Simulation summary

CdGeLi₂Se₂Te₂ (space group Fmm2, No. 42) | MACE-MPA-0 (machine-learned potential) | energy of formation: -0.64 eV/atom
Ag₂PbSiTe₄ (space group I4̄2m, No. 121) | vdW-DF-cx (remark: doubtful: it includes the strain energy of another functional's geometry) | energy of formation: -0.01 eV/atom
Ti-Ag-Ni-Al compound TiAgNiAl (space group F4̄3m, No. 216) | r²SCAN+rVV10 | energy of formation: -0.28 eV/atom
BaPt2Li4 (space group I4/mmm) | MACE-MPA-0 (machine-learned potential) | energy of formation: -0.37 eV/atom
Ta-Pd-Au-Al compound Ta₂PdAuAl₂ (space group C2/m, No. 12) | HSE | energy of formation: -0.42 eV/atom
Ru-Ir-Ni-Al compound Ru₂IrNi₂Al₅ (space group P4mm, No. 99) | GGA-PBEsol | energy of formation: -0.72 eV/atom
Ga4PBiSb2 (space group Pmm2) | SevenNet-0 (machine-learned potential) | energy of formation: -0.13 eV/atom
InSbO2 (space group R-3m) | GGA-PBEsol | energy of formation: -1.23 eV/atom
Ru-Cu-Al compound Ru₄CuAl₅ (space group P6̄m2, No. 187) | MACE-MPA-0 (machine-learned potential) | energy of formation: -0.41 eV/atom
silver gold gallium selenide AgAuGa₂Se₄ (space group I4̄, No. 82) | r²SCAN+rVV10 | energy of formation: -0.43 eV/atom
Bi2S2Se (space group Immm) | DFT-LDA | energy of formation: -0.36 eV/atom
potassium gallium yttrium oxide K₂GaYO₄ (space group P2/m, No. 10) | r²SCAN+rVV10 | energy of formation: -2.43 eV/atom